DFT results

Q: What does rev-vdW-DF2 give for SiH3SiH2 adsorbed on Mo(110) precovered with 2.3 acac per nm² (1.75 nm² cell, acac: acetylacetonate) (remark: an adsorbed state may be short-lived; the layer has a lower arrangement that the search missed)?
A: The nearest surface Mo distance from adsorbate Si is 2.50 Å, the nearest surface Mo distance from adsorbate H is 1.85 Å, the r_max(Si–H), adsorbate-internal bonds is 1.75 Å and the intra-adsorbate Si–Si bond length is 2.35 Å.